Calculations on a Zn atom (neighbours O at 1.94, 1.94, 2.06, 2.14 and 2.35 Å; nearest metal Zn at 2.95 Å; 2.51 Å from the defect) at interstitial H (charge +1; as a hydroxyl; nearest metals Zn at 2.4 Å, Zn at 2.4 Å, Zn at 2.5 Å, Zn at 2.6 Å and Zn at 2.8 Å) in non-crystalline Ga-Zn oxide of metal composition Ga:Zn = 1:5 with LAK on r2SCAN geometries (remark: such values missed their lab check; a learned potential made the glass; includes a lasting rearrangement of the glass) yield a ⁶⁷Zn quadrupole coupling constant (C_Q) of -25.6 MHz and an EFG tensor asymmetry of 0.20. Calculations on a Zn atom (bonded to 4 O; 3.67 Å from the defect) at an O vacancy holding two H (charge +2; as one H on metal and a hydroxyl; the missing O was bonded to 2 In, 1 Ga and 1 Zn; nearest metals In at 2.2 Å, Zn at 2.2 Å, In at 2.3 Å, Ga at 2.3 Å and In at 3.4 Å) in amorphous In-Ga-Zn oxide (In:Ga:Zn = 5:1:3) with HSE06 on r2SCAN geometries (remark: such values missed their lab check; a learned potential made the glass) yield a ⁶⁷Zn quadrupole coupling constant (C_Q) of -29.4 MHz. Calculations on a Zn atom (bonded to 4 O; 3.69 Å from the defect) at interstitial H (charge -1; as a hydroxyl; nearest metals Zn at 2.5 Å, Zn at 2.6 Å, Zn at 2.6 Å, Ga at 2.7 Å and In at 2.7 Å) in amorphous In-Ga-Zn oxide (In:Ga:Zn = 2:1:3) with HSE06 on r2SCAN geometries (remark: such values missed their lab check; a learned potential made the glass; it may ionize in a larger cell; metals trap two of the electrons, and in HSE06 such forms are almost never as stable as charge +1) yield a ⁶⁷Zn quadrupole coupling constant (C_Q) of 12.9 MHz. Calculations on a Zn atom (bonded to 4 O; 3.48 Å from the defect) at an O vacancy with one H 3.7 Å away (charge -1; as H on metal; the missing O was bonded to 2 Ga and 1 Zn; the metals nearest to the vacant site are Zn at 1.4 Å, In at 1.9 Å, Zn at 2.3 Å, Ga at 3.0 Å and Zn at 3.3 Å) in amorphous indium gallium zinc oxide with an atomic ratio of In:Ga:Zn = 1:1:2 with r2SCAN (remark: such values missed their lab check; a learned potential made the glass; metals trap two of the electrons, and in HSE06 such forms are almost never as stable as charge +1) yield a ⁶⁷Zn quadrupole coupling constant (C_Q) of -15.7 MHz and an EFG tensor asymmetry of 0.74. Calculations on a Zn atom (bonded to 4 O; 3.91 Å from the defect) at an O vacancy (charge 0; the missing O was bonded to 3 In and 1 Zn; nearest metals In at 2.0 Å, In at 2.1 Å, Zn at 2.5 Å, In at 2.7 Å and Zn at 2.9 Å) in amorphous indium gallium zinc oxide with an atomic ratio of In:Ga:Zn = 3:1:1 with HSE06 on r2SCAN geometries (remark: such values missed their lab check; a learned potential made the glass; it may ionize in a larger cell) yield a ⁶⁷Zn quadrupole coupling constant (C_Q) of 15.7 MHz. Calculations on a Zn atom (bonded to 4 O; 3.19 Å from the defect) at interstitial H (charge -1; as H on metal; nearest metals Zn at 1.7 Å, Zn at 1.7 Å, Zn at 1.9 Å, Zn at 3.1 Å and Zn at 3.2 Å) in non-crystalline In-Zn oxide of metal composition In:Zn = 1:5 with LAK on r2SCAN geometries (remark: such values missed their lab check; a learned potential made the glass; usually not the lowest form at this charge) yield a ⁶⁷Zn quadrupole coupling constant (C_Q) of 8.9 MHz. Calculations on a Zn atom (bonded to 4 O; 3.48 Å from the defect) at an O vacancy holding two H (charge 0; as one H on metal and a hydroxyl; the missing O was bonded to 2 In and 1 Ga; nearest metals Ga at 1.9 Å, In at 2.3 Å, In at 2.5 Å, Zn at 3.2 Å and Zn at 3.8 Å) in amorphous indium gallium zinc oxide with an atomic ratio of In:Ga:Zn = 5:1:6 with HSE06 on r2SCAN geometries (remark: such values missed their lab check; a learned potential made the glass; it may ionize in a larger cell) yield a ⁶⁷Zn quadrupole coupling constant (C_Q) of 22.5 MHz. Calculations on a Zn atom (bonded to 4 O; 3.59 Å from the defect) at an O vacancy holding one H (charge +1; as H on metal; the missing O was bonded to 3 In; nearest metals In at 2.0 Å, In at 2.0 Å, In at 2.2 Å, Zn at 3.3 Å and In at 3.6 Å) in non-crystalline In-Zn oxide of metal composition In:Zn = 5:1 with HSE06 on r2SCAN geometries (remark: such values missed their lab check; a learned potential made the glass) yield a ⁶⁷Zn quadrupole coupling constant (C_Q) of 37.8 MHz. Calculations on a Zn atom (bonded to 4 O; 3.03 Å from the defect) at an O vacancy (charge +2; the missing O was bonded to 3 Ga and 1 Zn; nearest metals Ga at 2.4 Å, Ga at 2.4 Å, Ga at 2.5 Å, Zn at 2.7 Å and Zn at 3.0 Å) in non-crystalline Ga-Zn oxide of metal composition Ga:Zn = 2:1 with HSE06 on r2SCAN geometries (remark: such values missed their lab check; a learned potential made the glass; includes a lasting rearrangement of the glass) yield a ⁶⁷Zn quadrupole coupling constant (C_Q) of 19.9 MHz. Calculations on a Zn atom (bonded to 4 O; 3.38 Å from the defect) at an O vacancy holding two H (charge 0; as two H on metals; the missing O was bonded to 1 In, 1 Ga and 1 Zn; nearest metals Zn at 1.8 Å, Ga at 2.1 Å, In at 2.6 Å, Ga at 3.1 Å and Ga at 3.2 Å) in amorphous indium gallium zinc oxide with an atomic ratio of In:Ga:Zn = 1:2:1 with r2SCAN (remark: such values missed their lab check; a learned potential made the glass) yield a ⁶⁷Zn quadrupole coupling constant (C_Q) of 43.9 MHz and an EFG tensor asymmetry of 0.61. With r2SCAN, we obtain for a Zn atom (bonded to 5 O; 2.84 Å from the defect) at interstitial H (charge +1; as a hydroxyl; nearest metals Ga at 2.5 Å, Zn at 2.6 Å, Zn at 2.8 Å, In at 2.9 Å and In at 2.9 Å) in amorphous indium gallium zinc oxide with an atomic ratio of In:Ga:Zn = 2:3:1 (remark: such values missed their lab check; a learned potential made the glass) a ⁶⁷Zn quadrupole coupling constant (C_Q) of -13.2 MHz and an EFG tensor asymmetry of 0.84. With LAK on r2SCAN geometries, we obtain for a Zn atom (bonded to 4 O; 3.32 Å from the defect) at an O vacancy holding one H (charge -1; as H on metal; the missing O was bonded to 1 Ga and 3 Zn; nearest metals Zn at 1.3 Å, Ga at 1.7 Å, Zn at 2.0 Å, Zn at 2.1 Å and Zn at 3.2 Å) in amorphous Ga-Zn oxide (Ga:Zn = 1:2) (remark: such values missed their lab check; a learned potential made the glass; it may ionize in a larger cell; metals trap two of the electrons, and in HSE06 such forms are almost never as stable as charge +1) a ⁶⁷Zn quadrupole coupling constant (C_Q) of 32.6 MHz. Calculations on a Zn atom (bonded to 4 O; to 5 O without the defect; 3.87 Å from the defect) at an O vacancy (charge +2; the missing O was bonded to 1 In and 3 Zn; nearest metals Zn at 1.9 Å, Zn at 2.3 Å, Zn at 2.4 Å, In at 2.5 Å and In at 3.3 Å) in amorphous In-Zn oxide (In:Zn = 2:1) with LAK on r2SCAN geometries (remark: such values missed their lab check; a learned potential made the glass) yield a ⁶⁷Zn quadrupole coupling constant (C_Q) of -23.8 MHz. Calculations on a Zn atom (neighbours O at 1.88, 1.98 and 2.08 Å; H at 1.60 Å; nearest metal Zn at 2.58 Å; 1.6 Å from the defect) at interstitial H (charge -1; as H on metal; nearest metals Zn at 1.6 Å, Zn at 1.7 Å, Zn at 3.2 Å, Zn at 3.2 Å and Zn at 3.2 Å) in non-crystalline In-Zn oxide of metal composition In:Zn = 1:2 with HSE06 on r2SCAN geometries (remark: such values missed their lab check; a learned potential made the glass; usually not the lowest form at this charge; the sign means little, as η is near 1) yield a ⁶⁷Zn quadrupole coupling constant (C_Q) of 27.2 MHz and an EFG tensor asymmetry of 0.99. Calculations on a Zn atom (bonded to 4 O; to 5 O without the defect; 2.42 Å from the defect) at an O vacancy holding two H (charge +2; as one H on metal and a hydroxyl; the missing O was bonded to 1 In, 1 Ga and 2 Zn; nearest metals Ga at 1.9 Å, Zn at 2.0 Å, In at 2.6 Å, Ga at 3.3 Å and Zn at 3.5 Å) in amorphous indium gallium zinc oxide with an atomic ratio of In:Ga:Zn = 1:1:4 with HSE06 on r2SCAN geometries (remark: such values missed their lab check; a learned potential made the glass; the structure isn't a minimum in HSE06) yield a ⁶⁷Zn quadrupole coupling constant (C_Q) of -17.8 MHz. Calculations on a Zn atom (bonded to 4 O; to 5 O without the defect; 2.01 Å from the defect) at an O vacancy with one H 2.4 Å away (charge -1; as H on metal; the missing O was bonded to 1 In and 3 Zn; the metals nearest to the vacant site are In at 1.7 Å, Zn at 1.8 Å, Zn at 2.0 Å, Zn at 2.3 Å and In at 3.3 Å) in non-crystalline In-Zn oxide of metal composition In:Zn = 1:3 with HSE06 on r2SCAN geometries (remark: such values missed their lab check; a learned potential made the glass; it may ionize in a larger cell; metals trap two of the electrons, and in HSE06 such forms are almost never as stable as charge +1) yield a ⁶⁷Zn quadrupole coupling constant (C_Q) of -19.0 MHz. Calculations on a Zn atom (bonded to 5 O; 3.64 Å from the defect) at interstitial H (charge +1; as a hydroxyl; nearest metals Zn at 2.6 Å, In at 2.6 Å, Ga at 2.6 Å, In at 2.7 Å and Zn at 2.8 Å) in amorphous-phase InGaZnO₄ with r2SCAN (remark: such values missed their lab check; a learned potential made the glass; includes a lasting rearrangement of the glass) yield a ⁶⁷Zn quadrupole coupling constant (C_Q) of -23.2 MHz and an EFG tensor asymmetry of 0.47. With LAK on r2SCAN geometries, we obtain for a Zn atom (bonded to 5 O; 3.50 Å from the defect) at interstitial H (charge -1; as a hydroxyl; nearest metals Zn at 2.3 Å, Zn at 2.3 Å, Zn at 2.6 Å, Zn at 2.7 Å and In at 2.8 Å) in amorphous indium gallium zinc oxide with an atomic ratio of In:Ga:Zn = 1:3:6 (remark: such values missed their lab check; a learned potential made the glass; metals trap two of the electrons, and in HSE06 such forms are almost never as stable as charge +1; the sign means little, as η is near 1) a ⁶⁷Zn quadrupole coupling constant (C_Q) of 5.3 MHz. Calculations on a Zn atom (bonded to 5 O at 2.01 to 2.25 Å) in non-crystalline Ga-Zn oxide of metal composition Ga:Zn = 1:1 (melt-quench model no. 7, without defects) with HSE06 on r2SCAN geometries (remark: such values missed their lab check; a learned potential made the glass) yield a ⁶⁷Zn quadrupole coupling constant (C_Q) of 14.9 MHz. With r2SCAN, we obtain for a Zn atom (bonded to 4 O; 2.46 Å from the defect) at an O vacancy (charge +2; the missing O was bonded to 2 Ga and 1 Zn; nearest metals Ga at 2.2 Å, Zn at 2.5 Å, Ga at 2.9 Å, Ga at 3.0 Å and Ga at 3.2 Å) in amorphous indium gallium zinc oxide with an atomic ratio of In:Ga:Zn = 1:4:1 (remark: such values missed their lab check; a learned potential made the glass; includes a lasting rearrangement of the glass) a ⁶⁷Zn quadrupole coupling constant (C_Q) of 25.3 MHz and an EFG tensor asymmetry of 0.69. With HSE06 on r2SCAN geometries, we obtain for a Zn atom (bonded to 4 O at 1.97 to 2.04 Å) in amorphous indium gallium zinc oxide with an atomic ratio of In:Ga:Zn = 3:2:1 (melt-quench model no. 8, without defects) (remark: such values missed their lab check; a learned potential made the glass) a ⁶⁷Zn quadrupole coupling constant (C_Q) of -20.1 MHz. With r2SCAN, we obtain for a Zn atom (bonded to 4 O; 4.00 Å from the defect) at an O vacancy holding one H (charge -1; as H on metal; the missing O was bonded to 2 Ga and 1 Zn; nearest metals Ga at 1.6 Å, Ga at 1.6 Å, Zn at 2.3 Å, Ga at 2.9 Å and Ga at 3.1 Å) in amorphous Ga-Zn oxide (Ga:Zn = 5:1) (remark: such values missed their lab check; a learned potential made the glass; metals trap two of the electrons) a ⁶⁷Zn quadrupole coupling constant (C_Q) of -15.6 MHz and an EFG tensor asymmetry of 0.86. With HSE06 on r2SCAN geometries, we obtain for a Zn atom (bonded to 4 O; 3.71 Å from the defect) at an O vacancy (charge +2; the missing O was bonded to 2 In, 1 Ga and 1 Zn; nearest metals Ga at 2.1 Å, Zn at 2.4 Å, In at 2.4 Å, In at 2.7 Å and Ga at 3.0 Å) in amorphous indium gallium zinc oxide with an atomic ratio of In:Ga:Zn = 2:1:2 (remark: such values missed their lab check; a learned potential made the glass; includes a lasting rearrangement of the glass) a ⁶⁷Zn quadrupole coupling constant (C_Q) of 31.3 MHz. Calculations on a Zn atom (bonded to 5 O; 3.51 Å from the defect) at interstitial H (charge +1; as a hydroxyl; nearest metals In at 2.5 Å, Ga at 2.5 Å, In at 2.6 Å, In at 2.7 Å and Zn at 2.8 Å) in amorphous indium gallium zinc oxide with an atomic ratio of In:Ga:Zn = 3:1:2 with LAK on r2SCAN geometries (remark: such values missed their lab check; a learned potential made the glass) yield a ⁶⁷Zn quadrupole coupling constant (C_Q) of -16.4 MHz.